Crystal & Case & Method & Remark & Result \\
\hline
Ge(111), with one H on each top Ge atom & etch step (*Ge)SiH2F + H2O(g) → *GeH + SiH2F(OH)(g) (H2O breaking the last Si-Ge back bond), 1.25 nm² cell & HSE06-D3(BJ)//r2SCAN+rVV10 with a CCSD(T) cluster correction & r2SCAN+rVV10 missed its lab check on barriers & activation barrier relative to the adsorbed reactants 1.17 eV; TS energy relative to isolated reactants 0.94 eV; backward activation energy E$_a$,b (adsorbed products as reference) 1.89 eV; maximum energy increase from any state to any later state along the reaction path, counting desorption 1.17 eV \\
(3 NH$_2$ + 1 NH$_3$) per 4 top Al atoms on AlN(0001) & reaction NH2* + AcOH → OAc* + NH3 (AcOH = acetic acid), 1.00 nm² cell & rev-vdW-DF2//r2SCAN+rVV10 & r2SCAN+rVV10 missed its lab check on barriers; a lower path may exist; the polar slab has an unscreened field & activation energy from the adsorbed state 2.86 eV; E$_{TS}$ relative to the separated reactants 2.32 eV; largest E$_a$ from a path minimum 2.98 eV \\
Si$_{0.5}$Ge$_{0.5}$(100)(2×1) with one H per dimer atom & etch step (*Ge)2(*SiH)GeH + HCl(g) → (*Ge)2GeHCl + *SiH2 (HCl breaking the Ge-Si dimer bond), 1.22 nm² cell & RPBE//r2SCAN+rVV10 & r2SCAN+rVV10 missed its lab check on barriers; one random arrangement of the alloy & activation barrier relative to the adsorbed state 1.43 eV; transition state energy with respect to the separated reactants 1.52 eV; E$_a$,rev 1.79 eV; overall activation energy, taken as the largest climb from any state to a later one 1.52 eV \\
Si-H-terminated α-cristobalite SiO$_2$(101) (4.9 groups/nm²) & reaction Si-H* + MoCl5 → Si-MoCl4* + HCl, 1.63 nm² cell & optB88-vdW//r2SCAN+rVV10 & r2SCAN+rVV10 missed its lab check on barriers & activation energy from the adsorbed state 1.37 eV; E$_{TS}$ relative to the separated reactants 0.77 eV \\
clean Si(001)-(2×1) surface with rebonded SB step edges & reaction SiH3CH3(g) → SiH2CH3* + H* (dissociative adsorption) at the two atoms of the upper terrace's last dimer (bare Si and bare Si), 4.73 nm² cell & r2SCAN+rVV10 & this method missed its lab check on barriers; a structure isn't fully relaxed; the steps were kept buckled, though a level form with spins is lower in some methods & activation barrier relative to the adsorbed state 0.21 eV; overall reaction barrier, maximum energy rise from any state to a subsequent state 0.21 eV \\
clean molybdenum (110) surface & reaction C5H5* → C5H4* + H* (ligand's decomposition on a metal; following CpH → C5H5* + H), 1.12 nm² cell & RPBE//r2SCAN+rVV10 & - & activation energy 0.87 eV; reverse reaction barrier 0.84 eV \\
amorphous Si3N4 with 4.3 NH2 and 4.3 NH per nm² & reaction N-H* + HfCpCl3 → N-Hf(C5H5)Cl2* + HCl (HfCpCl3 = trichloro(cyclopentadienyl)hafnium), 1.16 nm² cell & ωB97M-V//r2SCAN+rVV10 & r2SCAN+rVV10 missed its lab check on barriers; its edge-sharing tetrahedra may be unusually reactive; one patch of a glass that a learned potential made; the slab has a lower form & activation energy from the adsorbed state 0.93 eV; E$_{TS}$ relative to the separated reactants -0.72 eV; largest E$_a$ from a path minimum 1.05 eV \\
H-terminated Si$_{0.75}$Ge$_{0.25}$(001)-(2×1) at the in-plane lattice parameter of Si (−1.0% strain) & reaction PH3(g) + H* → PH2* + H2(g) (exchange with a surface group; the two bonds swap partners) at a surface Si atom, 2.36 nm² cell & RPBE//r2SCAN+rVV10 & not checked against measurements; one random arrangement of the alloy & activation barrier relative to the adsorbed state 2.06 eV; E$_{TS}$ relative to separated reactants 2.27 eV; energy barrier of the reverse surface reaction, from adsorbed products 2.34 eV; energetic span δE, max(E$_j$ − E$_i$) with state j after state i, desorption included 2.27 eV \\
clean iridium (111) surface & reaction Cl* + SiMe3* → SiMe3Cl (ligand's removal by a reducing agent's fragment; following SiMe3Cl → SiMe3* + Cl*; the grafted Si is bonded to one Ir of the surface), 1.02 nm² cell & r2SCAN+rVV10 & not checked against measurements & activation energy 1.58 eV; energy barrier of the reverse surface reaction, from adsorbed products 0.89 eV \\
α-phase Al$_2$O$_3$(0001) surface after hydroxylation, with an areal density of bridging OH of 15.3 nm⁻² & reaction O-AlMe2* + O3 → O-AlMe(OOOMe)* (oxidant's insertion; following O-H* + AlMe3 → O-AlMe2* + CH4; the grafted Al is bonded to one O and one OH of the surface), 1.37 nm² cell & ωB97M-V//r2SCAN+rVV10 & not checked against measurements; a barrierless path may exist; a lower path may exist; a spin crossing wasn't calculated; its electronic state is in doubt; one determinant describes ozone poorly; the surface has already gained unpaired spins & activation barrier relative to the adsorbed state 0.37 eV; overall reaction barrier, maximum energy rise from any state to a subsequent state 0.37 eV \\
H-precovered Si(001)-(2×1), reaction site excepted, with one Sn atom as the nearest non-bonded top-layer neighbour of like type & reaction SiH2Cl2(g) → SiH2Cl* + Cl* (dissociative adsorption) at the two atoms of one dimer (bare Si and bare Si), 2.36 nm² cell & HSE06-D3(BJ)//r2SCAN+rVV10 & r2SCAN+rVV10 missed its lab check on barriers & activation barrier relative to the adsorbed state 0.01 eV; E$_{TS}$ relative to separated reactants -0.54 eV; reverse reaction barrier 2.06 eV; overall reaction barrier, maximum energy rise from any state to a subsequent state 0.01 eV \\
bare TiN(100) & reaction RuO4 → RuO4* (between the inhibitors) at a full inhibitor layer of acetylacetone (enol) (bound by Hacac → C5H7O2* + ½ H2; 3.4 per nm²), 1.78 nm² cell & r2SCAN+rVV10 & not checked against measurements; its electronic state is in doubt; the adsorbed precursor is ionized, so this holds only at about one per cell; the top may be a constrained point on the way into the layer & activation energy from the adsorbed state 0.77 eV \\